formula; space group; case; method; result
Pd3PtNi6; Cm; Cm order with 41% unlike pairs; PET-OMat-S (machine-learned potential); enthalpy of formation 0.00 eV/atom
MoInNaF6; P312; on the lattice of NaInTiF6; optB86b-vdW; net magnetic moment μ 0.22 Bohr magnetons per atom
Ni2Mg2Si3; C2/m; -2% uniaxial strain along [100]; DFT-r2SCAN; "average DOS within approximately ±0.2 eV of the Fermi level 0.274 states/eV per atom; total energy per atom referenced to zero strain 3.481 meV per atom; σ_uniaxial (tensile > 0) -3.978 GPa"
Co3V; P63/mmc; -; DFT-HSE06; theoretical band-gap energy 0.00 eV